Calculated properties

Y2TeS (P63/mmc), (11-20) surface plane, 8.0 Å film | r²SCAN+SOC | theoretical band gap 0.00 eV
Zn5Pd6Y (Cmmm), (0 1 0) surface plane, 18.5 Å film | SOGGA | theoretical band gap 0.00 eV
Mo2VC2 (R-3m), (11-20) surface plane, 5.9 Å film | HSE06 hybrid DFT | theoretical band gap 0.00 eV
NiPdCo (C2/m), (0 0 1) surface plane, 10.1 Å film | HSE06 hybrid DFT | theoretical band gap 0.00 eV
Zn2HgO3 (Fdd2) | HSE06 hybrid DFT | theoretical band gap 0.92 eV
BeSrAsH (P3m1), (11-20) surface plane, 4.0 Å film | HSE06 hybrid DFT | theoretical band gap 2.33 eV
Sc4Te3S9 (Cm) | rev-vdW-DF2 | theoretical band gap 0.00 eV
MnAgSe2 (P-3m1), (10-10) surface plane, 13.0 Å film | r²SCAN+rVV10 | theoretical band gap 0.00 eV